First-principles data

Calculations on the Fe_Ga–H_i pair in beta-Ga2O3 in C2/m, #12 (Ga site with O coordination number 6 and average bond distance 2.00 Å, supercell moment 5 μB for charge +1, 4 μB for charge 0, metastable atomic arrangement for charge +1) with HISS (remark: the host also self-traps holes; such values missed their lab check) yield a vertical emission energy if radiative (hole capture at charge 0) of 2.26 eV and a vertical photoionization energy (hole release from charge +1) of 4.45 eV.
With HSE, we obtain for the N_O–H_i pair in monoclinic InGaZnO4 in P2/m, #10 (ordered-cation cell, O site, neighbours 2 Ga + 2 Zn, d_avg = 2.03 Å, M = 1 μB (q = +1), M = 0 μB (q = 0), metastable at q = 0) (remark: one charge is never the lowest (negative U); the pair isn't bound at some charges; such energies were too low in their lab check) a vertical emission energy if radiative (electron capture at charge +1) of 0.30 eV, a vertical photoionization energy (electron release from charge 0) of 2.69 eV, a vertical emission energy if radiative (hole capture at charge 0) of 0.33 eV and a vertical photoionization energy (hole release from charge +1) of 2.72 eV.
With r²SCAN, we obtain for the C_O–P_Si pair in alpha-quartz SiO2 in P3221, #154 (spin state with total moment 1 μB for defect charge 0 and 0 μB for defect charge -1) (remark: such energies were too low in their lab check) a vertical emission energy if radiative (electron capture at charge 0) of 1.19 eV, a vertical photoionization energy (electron release from charge -1) of 3.62 eV, a vertical emission energy if radiative (hole capture at charge -1) of 2.98 eV and a vertical photoionization energy (hole release from charge 0) of 5.41 eV.
With HSE, we obtain for Be on Ga's site next to a vacancy of As in zinc-blende GaAs in F-43m (net spin 0 μB at charge +2 and 1 μB at charge +1) (remark: one charge is never the lowest (negative U); such energies were too low in their lab check) a vertical emission energy if radiative (electron capture at charge +2) of 0.46 eV, a vertical photoionization energy (electron release from charge +1) of 1.32 eV and a vertical photoionization energy (hole release from charge +2) of 0.89 eV.
Calculations on the Al_Si–V_Si pair in 4H-SiC in P63mc, #186 (hk configuration on Si sites, total magnetic moment 3 μ_B for q = -2 and 2 μ_B for q = -3) with HISS (remark: the spin is unsure; the pair isn't bound at some charges; such values missed their lab check) yield a vertical emission energy if radiative (electron capture at charge -2) of 0.19 eV, a vertical photoionization energy (electron release from charge -3) of 1.02 eV, a vertical emission energy if radiative (hole capture at charge -3) of 2.66 eV and a vertical photoionization energy (hole release from charge -2) of 3.49 eV.
With HISS, we obtain for the Pt_Si–Se_Si pair in diamond cubic Si (spin state with total moment 0 μB for defect charge +2 and 1 μB for defect charge +1) (remark: such values missed their lab check) a vertical emission energy if radiative (electron capture at charge +2) of 0.88 eV, a vertical photoionization energy (electron release from charge +1) of 1.17 eV, a vertical emission energy if radiative (hole capture at charge +1) of 0.25 eV and a vertical photoionization energy (hole release from charge +2) of 0.54 eV.
Calculations on a vacancy of O next to a vacancy of Zr in HfZrO4 in Pc (on the O site with 2 Hf + 1 Zr neighbours at a mean 2.11 Å, net spin 1 μB at charge +1 and 0 μB at charge 0, in a metastable form at charge 0) with DD-r2SCAN (remark: the host also self-traps holes; such values missed their lab check) yield a vertical emission energy if radiative (hole capture at charge 0) of 0.34 eV and a vertical photoionization energy (hole release from charge +1) of 3.55 eV.
With HSE, we obtain for the point defect Co_Ti in rutile TiO2 in P42/mnm, #136 (spin state with total moment 4 μB for defect charge -1 and 3 μB for defect charge -2) (remark: the spin is unsure; depends on the cell's size; such energies were too low in their lab check) a vertical emission energy if radiative (electron capture at charge -1) of 1.30 eV and a vertical photoionization energy (electron release from charge -2) of 2.91 eV.